DFT-LDA gives orthorhombic Rb2K3LiO2Te (Pmm2, #25) (remark: doubtful: it includes the strain energy of another functional's geometry) a formation energy of -1.3 eV/atom.

HISS predicts that β-zinc diphosphate (C2/m, #12) has a lowest optical phonon at the zone centre (negative if imaginary) of 71.95 cm⁻¹.

HSE06 hybrid DFT gives hexagonal Mo2P3 (P-6m2, #187) (+2.25% biaxial strain parallel to (0001), zero out-of-plane strain) a theoretical band gap of 0.0 eV.

HISS gives TiVRhPt (Pmmm) a theoretical band gap of 0.0 eV.

DFT (PBEsol) gives Sc8Zr2ZnHg (I4/mmm) a density of states within about 0.4 eV of the Fermi level of 1.350 states/eV per atom.

r2SCAN meta-GGA gives rhombohedral CoPtF6 (R-3, #148) (under 3 GPa pressure) a largest spin moment on one atom of 2.682 μB.

DFT-LDA predicts that tetragonal CuHg2AlSe4 (I-42m, #121) has a volume of 24 Å³/atom.

DSH predicts that CsCaLaI6 (P312) has a theoretical band gap of 6.1 eV.